Calculated properties

Formula; Symmetry; Method; Average nearest-neighbor distance around Al (CN = 13) [Å]
Ti4Mn2Rh4Au2Al3Ga; No. 42; DFT (r2SCAN); 2.774